Computed values

We ran PBEsol on the (0 1 0) facet of TlBiCl₄ in Cmmm, No. 65 (5.1 Å film) and found that its γ_surf is 0.04 J/m2.

When the (1 1 1) facet of IrAl₃ in Pm-3m, No. 221 (8.9 Å film) is calculated with revPBE (remark: doubtful: it includes the strain energy of another functional's geometry), the γ_surf is 0.83 J/m2.

When the (1 0 0) facet of Ni₃Fe in I4/mmm, No. 139 (5.3 Å film) is calculated with PBE, the γ_surf is 2.34 J/m2.

We ran PBE on the (1 1 0) facet of ordered Hf₀.₅Ti₀.₅NiSn in Pmn2₁, No. 31 (3.8 Å film) and found that its γ_surf is 1.70 J/m2.